According to r2SCAN, Te (Pm-3m) (-3% uniaxial strain along [110], other dimensions held) has a mean NN distance of 3.139 Å, a minimum first-shell coordination distance d_min of Te of 3.139 Å and a longest center-to-vertex distance in the Te coordination polyhedron of 3.187 Å.

At the PBE+D3(BJ) level, SnMoS₄ (P6̄m2) (+1.5% biaxial strain in the (0001) plane, other dimensions held) shows a mean NN distance of 2.516 Å, a minimum first-shell coordination distance d_min of Mo of 2.469 Å and a longest center-to-vertex distance in the Mo coordination polyhedron of 2.469 Å.

According to PBE, a sheet of NiTe (+3.6% biaxial strain in its plane) has a mean NN distance of 2.483 Å, a height difference Δz between the highest and lowest atoms of 3.475 Å, a minimum first-shell coordination distance d_min of Te of 2.483 Å and a longest center-to-vertex distance in the Te coordination polyhedron of 2.526 Å.

At the PBE level, HfTiCN (P3m1) (on the lattice of HfZrCN) shows a mean NN distance of 2.288 Å and a ⟨d⟩ from the Ti site to its 6 NNs of 2.292 Å.